Simulation summary

formula	space group	case	functional	result
Bi$_{4}$In$_{2}$Ba$_{3}$(010) surface	C2/m	t$_{film}$ = 7.4 Å	PBEsol	surface energy γ 0.53 J/m^2
MnPrGe(100) surface	P4/nmm	t$_{film}$ = 4.0 Å	N12	magnetic moment 1.64 Bohr magnetons per atom